Computed values

Compound  Symmetry  Case  Method  Remark  ΔEf relative to the most stable In site (Mo-rich limit set by E_f = 0 for a native defect) [eV]  ΔEf relative to the most stable In site (Si-rich limit set by E_f = 0 for a native defect) [eV]  Formation energy above that of the most favorable In site, for chemical potentials at the middle of their allowed range [eV]
MoSi2  I4/mmm  In on Mo's site  RPBE  not checked against measurements; may not be converged with the cell's size  6.34  0.00  2.32